Simulation summary

| Compound | System | Theory | Remark | Result |
|---|---|---|---|---|
| O-O dimer formed by self-trapped holes (peroxide, defect charge +2) in a-InGaZnO4 prepared at a cooling rate of 3 K/ps | localized within a few Å of an O site at the valence band maximum, originally coordinated by one Zn (1.86 Å) and two In (2.03, 2.10 Å) | r2SCAN | a learned potential made the glass; not checked against measurements, and a related check on crystals missed; a single hole may be bound too weakly; one site in one model; the holes would rather be in the valence band | effective correlation energy U -0.54 eV |
| amorphous SiO2 surface with an OH density of 4.1 nm⁻² | reaction O-H* + hexyne → O-(hexyne·H)* (hexyne = 3-hexyne), lateral cell area: 1.45 nm² | rev-vdW-DF2//r2SCAN+rVV10 | not checked against measurements; one patch of a glass that a learned potential made; the slab has a lower form | reaction energy (from the separated reactants to the adsorbed products, with the surface annealed) -1.47 eV |